Calculations on the Al-terminated θ-CuAl2(110) / 1 atomic plane of rock-salt TiN(001) / Al-terminated θ-CuAl2(110) junction (lowest layer named first, shared in-plane supercell holding 5:12:5 surface cells, peak strain 2.8%, angle between close-packed rows across the lower interface 16°, across the upper 16°) with r²SCAN (remark: this method missed its lab check; an idealized interface; it has moments that may be an artifact) yield a work of adhesion at the upper TiN/CuAl$_2$ interface of 1.32 J/m².
Calculations on the CsCl-type NiAl(110) / 4 atomic planes of bcc W(110) / CsCl-type NiAl(110) junction (listed from the bottom up, matched at 4:6:4 surface cells, strained by up to 2.9%, each crystal's close-packed rows turned from the last one's by 16° then 16°) with RPBE (remark: the same calculation in r2SCAN missed its lab check; an idealized interface) yield a work of adhesion W$_{ad}$ between the W layer and the top NiAl layer of 3.45 J/m².
With RPBE, we obtain for the bcc W(110) / 3 atomic planes of Ta-terminated rock-salt TaN(111) / fcc Cu(111) junction (lowest layer named first, shared in-plane supercell holding 10:9:12 surface cells, peak strain 4.1%, angle between close-packed rows across the lower interface 0°, across the upper 29°) (remark: the same calculation in r2SCAN missed its lab check; an idealized interface) an adhesion work at the interface of the bottom W with TaN of 5.69 J/m² and a thermodynamic work of adhesion, upper copper on TaN of 3.19 J/m².
With GGA-PBEsol, we obtain for the fcc Rh(111) / L10 TiAl(101) junction (layers listed bottom to top, 13:6 commensurate supercell, up to 1% strain, close-packed directions misaligned by 16° between successive crystals) (remark: the same calculation in r2SCAN missed its lab check; an idealized interface) a work of adhesion between lower Rh and upper TiAl of 5.04 J/m².
With GGA-PBEsol, we obtain for the B20 CoSi(001) / 7 atomic planes of N-terminated rock-salt TiN(111) / B20 CoSi(001) junction (listed from the bottom up, matched at 5:12:5 surface cells, strained by up to 2.4%, each crystal's close-packed rows turned from the last one's by 7° then 7°) (remark: the same calculation in r2SCAN missed its lab check; an idealized interface) a work of adhesion at the upper TiN/CoSi interface of 2.18 J/m².
Calculations on the bcc Mo(001) / bcc W(001) junction (bottom layer first, strain at most 0.3%, close-packed rows parallel) with GGA-PBEsol (remark: the same calculation in r2SCAN missed its lab check; an idealized interface) yield an interfacial work of adhesion, W overlayer on Mo of 7.78 J/m².
Calculations on the hcp Ru(0001) / 1 atomic plane of bcc Mo(110) / hcp Ru(0001) junction (lowest layer named first, shared in-plane supercell holding 15:14:15 surface cells, peak strain 1.8%, angle between close-packed rows across the lower interface 11°, across the upper 11°) with GGA-PBEsol (remark: the same calculation in r2SCAN missed its lab check; an idealized interface; a layer is distorted or partly rebuilt) yield a W$_{ad}$ (Mo/upper Ru) of 5.90 J/m².